1. BaAg2O2 (I41/amd): LDA electron effective mass m* 0.92 m_0
2. K₂TlPO₄ (Imm2), ε_biax = +0.75% in the (001) plane: HLE17 electron effective mass m* 1.09 m_0
3. RbCrS2O8 (P-3): HSE (remark: doubtful) electron effective mass m* 7.23 m_0
4. SiGeS₄ (I4̄), (100) plane strained biaxially by -3%, remaining dimensions unchanged: r²SCAN electron effective mass m* 0.77 m_0